[SevenNet-l3i5+D3(BJ) (machine-learned potential)] GaS, sheet, -1.6% uniaxial strain along a shortest lattice vector: strain energy per atom = 1.347 meV/atom, 2D uniaxial stress σ (positive in tension) = -0.979 N/m